rhombohedral BiBa2SbO6 | r²SCAN | D_calc: 7.39 g/cm³ | energy above the convex hull of competing phases: -42 meV atom⁻¹ | cohesion energy: 4.81 eV/atom